Computed values

Calculations on SiH3 adsorbed on Ru(0001) with an O precoverage of 5.9 nm⁻² (A = 1.02 nm²) with rev-vdW-DF2 (remark: this method missed its lab check on clean surfaces) yield a formation energy (against SiH4(g) and H2(g)) of -2.01 eV and a change in adsorption energy from the clean surface (positive if weaker) of 0.59 eV.
With rev-vdW-DF2, we obtain for star-C4 adsorbed on Mo(110) (star-C4: three bare carbon atoms around a fourth) (remark: this method missed its lab check) a formation energy (against CH4(g) and H2(g)) of 5.70 eV.
Calculations on Hf(CH3)Cp adsorbed on Si-terminated HfSi(210) (axes b < c < a) with rev-vdW-DF2 (remark: this method missed its lab check) yield a formation energy (against Hf(s), CH4(g) and H2(g)) of 3.88 eV.
Calculations on one N atom replacing one O atom in a-InGaZnO4 at a reduced density of 4.75 g/cm³ (nearest neighbors of the original O atom: Ga (1.88 Å), Zn (2.01 Å), In (2.26 Å), In (2.45 Å), E_F = E_C, vs. ½N2 and ½O2) with r²SCAN (remark: a learned potential made the glass; not checked against measurements, and a related check on crystals missed; a single hole may be bound too weakly; one site in one model) yield a formation energy (charge 0) of 4.32 eV.
Calculations on Ti(N(CH3)2)2(NH3)Cp adsorbed on N/Ti-terminated TiN(100) with rev-vdW-DF2 (remark: this method missed its lab check) yield a formation energy (against Ti(s), CH4(g), NH3(g) and H2(g)) of 5.96 eV.
With RPBE//rev-vdW-DF2, we obtain for AlH(N(CH3)3)* on mixed Al/Ni-terminated NiAl(110) (remark: the same calculation in rev-vdW-DF2 missed its lab check) a formation energy (against Al(s), CH4(g), NH3(g) and H2(g)) of 2.52 eV.
Calculations on molecular N2 at an interstitial site in a-Ga-Zn-O (Ga:Zn atomic ratio 1:1) (adjacent to a void, where the 0 charge state is an intact N2 molecule with one N coordinated to no cation and the other to Zn at 2.21 Å, E_F at the conduction band edge, with respect to gaseous N2) with DD-PBE0 (remark: a learned potential made the glass; not checked against measurements; without dispersion; one site in one model) yield a formation energy (charge 0) of 0.90 eV.
With rev-vdW-DF2, we obtain for SiCl3 adsorbed on Mo/Si-terminated tetragonal MoSi2(110) (remark: this method missed its lab check) a formation energy (against HCl(g), SiH4(g) and H2(g)) of -3.99 eV.
Calculations on O interstitial in amorphous In-Ga-O (In:Ga = 1:2) (E_F = E_CBM, μ_O = ½E(O2), peroxide site, bond lengths at q = 0: O(1)–Ga 1.93 Å, O(1)–In 2.58 Å, O(2)–In 2.09 and 2.22 Å) with r²SCAN (remark: a learned potential made the glass; not checked against measurements, and a related check on crystals missed; a single hole may be bound too weakly; one site in one model) yield a formation energy (charge -1) of 0.00 eV.
Calculations on adsorbed O atom on PF3-precovered Ir(111), PF3 precoverage 2.9 × 10¹⁴ cm⁻² (A = 1.03 nm²) with RPBE//rev-vdW-DF2 (remark: the same calculation in rev-vdW-DF2 missed its lab check on clean surfaces) yield a formation energy (against H2O(g) and H2(g)) of 0.98 eV and a change in adsorption energy from the clean surface (positive if weaker) of 0.13 eV.
Calculations on CH3NCH adsorbed on Cu(111) with rev-vdW-DF2 (remark: this method missed its lab check) yield a formation energy (against CH4(g), NH3(g) and H2(g)) of 2.90 eV.
With HISS, we obtain for interstitial F in amorphous In-Ga-Zn oxide (In:Ga:Zn = 5:1:3) (at a site where it rests at charge -1 as a fluoride ion, with F bonded to In at 2.14 Å, Zn at 2.21 Å, Fermi level at the conduction band minimum, against ½F2) (remark: a learned potential made the glass; not checked against measurements; one site in one model) a formation energy (charge -1) of -3.39 eV.
With rev-vdW-DF2, we obtain for Co(0001) with adsorbed CHCHC(CHC)CHC (remark: this method missed its lab check) a formation energy (against CH4(g) and H2(g)) of 7.70 eV.
Calculations on interstitial H near the interface of amorphous Al2O3 on amorphous SiO2 (2.5 Å into the amorphous Al2O3 from interface 2, bonded to 1 O at charge +1, bonded to 2 Al at charge -1, Fermi level at the VBM of amorphous Al2O3, against H2 molecules) with HSE06 (remark: one site in one model; its depth differs with its charge; not checked against measurements) yield a formation energy (charge +1) of -2.73 eV.
With HISS, we obtain for O interstitial in amorphous In-Zn-O (In:Zn = 5:1) (at a site where it rests at charge 0 as a peroxide ion, with O bonded to In at 2.19 Å, In at 2.26 Å, In at 2.37 Å, and O bonded to In at 2.18 Å, Zn at 2.20 Å, In at 2.23 Å, Fermi level at the conduction band minimum, against ½O2) (remark: a learned potential made the glass; not checked against measurements, and a related check on crystals missed; a single hole may be bound too weakly; one site in one model; a lower form of another sort isn't counted) a formation energy (charge -1) of -0.09 eV.
With RPBE//rev-vdW-DF2, we obtain for CHCHCHCH/C54-TiSi2(111) (Si-terminated) (remark: the same calculation in rev-vdW-DF2 missed its lab check) a formation energy (against CH4(g) and H2(g)) of 5.66 eV.
With optB88-vdW//rev-vdW-DF2, we obtain for CNH2/PtSi(011), Si-terminated, axes b < a < c (remark: the same calculation in rev-vdW-DF2 missed its lab check; the surface itself rearranges) a formation energy (against CH4(g), NH3(g) and H2(g)) of 1.97 eV.
With r²SCAN, we obtain for interstitial H near the interface of amorphous SiO2 on amorphous InGaZnO4 (0.6 Å into the amorphous InGaZnO4 from interface 2, bonded to 1 O at charge +1, bonded to 1 O at charge -1, Fermi level at the VBM of amorphous InGaZnO4, against H2 molecules) (remark: one site in one model; its depth differs with its charge; not checked against measurements) a formation energy (charge +1) of -2.09 eV.
With HISS, we obtain for O-site N in amorphous Ga-Zn mixed oxide ([Ga]:[Zn] = 5:1) (O site originally coordinated by two Ga (1.80, 1.83 Å) and one Zn (2.03 Å), Fermi level at the CBM, referenced to ½N2 and ½O2) (remark: a learned potential made the glass; not checked against measurements, and a related check on crystals missed; one site in one model) a formation energy (charge +1) of 6.98 eV and a formation energy (charge -1) of 3.27 eV.
Calculations on Co(PF3)2 adsorbed on the Co/Si termination of CoSi2(110) with rev-vdW-DF2 (remark: this method missed its lab check) yield a formation energy (against Co(s), HF(g), PH3(g) and H2(g)) of -5.08 eV.
Calculations on O-site N in amorphous In-Ga mixed oxide ([In]:[Ga] = 2:1) (mean over sites, E_F = E_c, versus ½N2 and ½O2) with HISS (remark: a learned potential made the glass; not checked against measurements, and a related check on crystals missed) yield a formation energy (charge +1) of 5.82 eV and a formation energy (charge -1) of 3.87 eV.
Calculations on Ir(CH3C(O)CHC(CH2)O)(acac)2 adsorbed on Si-terminated IrSi(011) (axes b < a < c) (acac: acetylacetonate) with optB88-vdW//rev-vdW-DF2 (remark: the same calculation in rev-vdW-DF2 missed its lab check) yield a formation energy (against Ir(s), CH4(g), H2O(g) and H2(g)) of 13.59 eV.
Calculations on atomic H adsorbed on Al-terminated θ-CuAl2(001) precovered with 6.8 CH3 per nm² (1.46 nm² cell) with RPBE//rev-vdW-DF2 (remark: the same calculation in rev-vdW-DF2 missed its lab check on clean surfaces; the surface itself rearranges) yield a formation energy (against H2(g)) of 0.07 eV and a change in adsorption energy from the clean surface (positive if weaker) of 0.10 eV.
Calculations on CCHCHCHCC adsorbed on Rh(111) with optB88-vdW//rev-vdW-DF2 (remark: the same calculation in rev-vdW-DF2 missed its lab check) yield a formation energy (against CH4(g) and H2(g)) of 6.39 eV.
With RPBE//rev-vdW-DF2, we obtain for CH3CNCH3 adsorbate on RuAl(100), Al-terminated (remark: the same calculation in rev-vdW-DF2 missed its lab check) a formation energy (against CH4(g), NH3(g) and H2(g)) of 3.24 eV.
Calculations on interstitial F in amorphous In-Ga oxide (In:Ga = 1:5) (at a site where it rests at charge -1 as a fluoride ion, with F bonded to Ga at 1.93 Å, Ga at 1.99 Å, Fermi level at the conduction band minimum, against ½F2) with r²SCAN (remark: a learned potential made the glass; not checked against measurements; one site in one model) yield a formation energy (charge -1) of -3.55 eV.
With DD-PBE0, we obtain for N_O in amorphous In-Ga-Zn-O (In:Ga:Zn = 2:3:1) (mean over sites, E_F = E_c, versus ½N2 and ½O2) (remark: a learned potential made the glass; not checked against measurements, and a related check on crystals missed; a single hole may be bound too weakly) a formation energy (charge 0) of 4.75 eV.
With HSE06 (relaxed in HSE06), we obtain for F on O's site in amorphous In-Ga-Zn oxide (In:Ga:Zn = 1:1:2) (at an O site originally bonded to Ga at 1.79 Å, Ga at 1.85 Å, Zn at 1.94 Å, Fermi level at the conduction band minimum, against ½F2 and ½O2) (remark: a learned potential made the glass; not checked against measurements; one site in one model) a formation energy (charge +1) of -0.40 eV and a formation energy (charge -1) of 1.01 eV.
With r2SCAN+rVV10//rev-vdW-DF2, we obtain for SiClI2 adsorbed on the Si/Ti termination of Ti5Si3(0001) (remark: the same calculation in rev-vdW-DF2 missed its lab check; run without spin, with rev-vdW-DF2's change with spin added; the program warned about an electronic state; some starts fell apart, so it may be short-lived) a formation energy (against HCl(g), SiH4(g), HI(g) and H2(g)) of -5.52 eV.
With RPBE//rev-vdW-DF2, we obtain for CH2CH2I adsorbed on Ni(111) (remark: the same calculation in rev-vdW-DF2 missed its lab check; some starts fell apart, so it may be short-lived) a formation energy (against CH4(g), HI(g) and H2(g)) of 2.51 eV.
With HSE06, we obtain for F_i in a-In-Ga-Zn-O (In:Ga:Zn = 3:2:1) (site occupied as fluoride at defect charge -1, F lying 2.00 Å from one Ga and 2.30 and 2.51 Å from two In cations, electron chemical potential at the CBM, ½F2 reference state) (remark: a learned potential made the glass; not checked against measurements; one site in one model) a formation energy (charge -1) of -2.93 eV.
With HSE06, we obtain for an interstitial N2 molecule in amorphous In-Ga-Zn oxide (In:Ga:Zn = 2:1:2) (mean for sites next to voids, Fermi energy at the conduction band edge, with respect to gaseous N2) (remark: a learned potential made the glass; not checked against measurements; without dispersion) a formation energy (charge 0) of 1.26 eV.